Simulation summary

Within rev-vdW-DF2, the (010) face of Y3Ru in Pnma, no. 62 (4.5 Å thick film) is found to have a work function of 3.00 eV.

FeCoO2 in P4/mmm, no. 123 was studied in MACE-MPA-0 (machine-learned potential) (remark: not the ground state), where its elastic constant C44 equals 82.88 GPa and its Poisson's ratio (Hill average) equals 0.331.

Within r²SCAN+D4, CuAgBr2 in P-4m2, no. 115 is found to have a volume of 25.7 Å³/atom.

A (10-10) thin film of ZnTe (thickness of about 7 Å, with substitution of the outermost Te by Se) was studied in PBEsol+D3, where its ionization potential equals 5.80 eV.

Within DFT-PBEsol, the (111) surface of In in Im-3m (8.8 Å film) is found to have a work function of 3.91 eV. As measured, In (I4/mmm) has a work function of 4.1 eV.

Within DFT-PBE, CoNiCu2 in Cm, no. 8 is found to have a density of states within about 0.4 eV of the Fermi level of 1.006 states/eV per atom, a spin polarisation near the Fermi level of -61.31 % and a largest spin moment on one atom of 1.713 μB.

Within DFT-PBEsol, HfTiV2O8 in P2, no. 3 is found to have a volume of 11.6 Å³/atom.

A (110) thin film of CuSe (thickness of about 8 Å, with substitution of the outermost Se by Te) was studied in DFT-PBEsol, where its computed band gap equals 0.00 eV.

Within LDA+SOC, ordered BiBr0.5I2.5 in Cm, no. 8 is found to have a hole mass (harmonic mean over directions) of 0.722 m_e.

The (100) face of SrAgSF in P4/nmm, no. 129 (4.0 Å thick film) was studied in HSE06@PBE, where its ionization potential equals 5.38 eV.

MgCdZn6O8 in Pm, no. 6 was studied in AM05, where its volume equals 12.5 Å³/atom.

Within DFT-PBE, the point defect Ga_Sn in SnSi2C3 in P3m1, no. 156 (1-in-4 replacement) is found to have a lattice constant a of 3.224 Å, a lattice constant c of 8.046 Å, a mean distance from the doped site to its 4 nearest neighbours of 2.018 Å and a change in volume per atom of -2.766 %.

Within DFT-PBEsol, the (001) face of Ni3Sn2Bi2 in C2/m, no. 12 (5.2 Å thick film) is found to have a mean distance to the nearest neighbour of 2.545 Å, a distance between the film's outermost nuclei of 3.176 Å and a shortest distance between two atoms of 2.487 Å.

CO2 in P3121 was studied in DFT-PBEsol, where its formation energy equals -0.88 eV/atom.

Within DFT-r2SCAN, the neutral point defect V_Fe in LiFeP in P4/nmm, no. 129 (24-atom supercell) is found to have a density of states within about 0.4 eV of the Fermi level of 0.423 states/eV per atom.

Within DFT-PBE, the (010) face of FeSb2 in Pnnm, no. 58 (6.5 Å thick film) is found to have a work function of 4.61 eV.

A sheet of GeSb2Se2Te2 in R3m (2 layers) was studied in rVV10 (remark: doubtful), where its electron affinity equals 4.66 eV.

The (100) face of K2MgCl4 in I4/mmm, no. 139 (12.3 Å thick film) was studied in DFT-PBEsol, where its computed band gap equals 4.41 eV.

Within PET-OMat-S (machine-learned potential), SiGe in C2/c is found to have a volume of 21.9 Å³/atom.

The point defect Sc_Ta in TaWS4 in P-3m1, no. 164 (1-in-6 replacement) was studied in DFT-PBE, where its density of states within about 0.4 eV of the Fermi level equals 0.286 states/eV per atom.

Within PBE+D3(BJ), the point defect P_S (site 3 of 3) in HfTi4S3Se7 in P3m1, no. 156 (11.1% P doping) is found to have a density of states within about 0.4 eV of the Fermi level of 0.287 states/eV per atom.

The (11-20) face of ordered In0.2Al0.8P in R3m, no. 160 (7.8 Å thick film) was studied in DFT-r2SCAN (remark: doubtful: it includes the strain energy of another functional's geometry), where its surface energy equals 0.92 J/m2.

monoclinic LaTaO4 was studied in DFT (LDA), where its computed band gap equals 3.46 eV.

Within PBE+D3(BJ), the (100) face of GaIn2NAs2 in I-4m2, no. 119 (6.0 Å thick film) (remark: doubtful: it includes the strain energy of another functional's geometry) is found to have a surface energy of 0.85 J/m2.

Within WC, BaSrF4 in R-3m is found to have a computed smallest direct gap of 6.623 eV.

Within HSE06@PBE, the (100) face of Li3PS4 in I-42m, no. 121 (14.0 Å thick film) is found to have an electron affinity of 3.40 eV.

The (100) face of ScTaO4 in Cmmm, no. 65 (10.0 Å thick film) was studied in DFT-PBE (remark: doubtful: it includes the strain energy of another functional's geometry), where its surface energy equals 2.11 J/m2.

Within DFT-PBEsol, the neutral point defect V_C (site 4 of 6) in GeSi5C6 in P3m1, no. 156 (48-atom supercell) is found to have a mean outward shift of the defect site's first shell of neighbours of 0.004 Å and a largest shift of a host atom of 0.128 Å.

Within DFT-PBEsol, the point defect Bi_Ta (3-fold site) in TaTiN2 in P-6, no. 174 (16.7% Bi doping) is found to have a density of states within about 0.4 eV of the Fermi level of 0.402 states/eV per atom.

Within PET-OMAD-S (machine-learned potential), ordered Sn0.25Si0.75 in Fmm2, no. 42 is found to have an elastic Debye temperature of 336.4 K.

Within DFT-PBEsol, Ga2Te5 in I4/m, no. 87 is found to have a formation energy of -0.21 eV/atom.

Within DFT (LDA), a sheet of NiTiCl6 in R3 (2 layers) is found to have a magnetic moment of 0.25 μB/atom.